Formula, Case, Functional, Remark, "Reaction energy of passivation with H2 as the atomic reservoir, EF at midgap of amorphous InGaZnO4 (negative if exothermic) [eV]"
(Al_Ga + H) near the a-SiO2/a-InGaZnO4 interface (model 2), at a depth of 6.4 Å in amorphous InGaZnO4 from interface 1, HISS, one site in one model; not checked against measurements, -2.42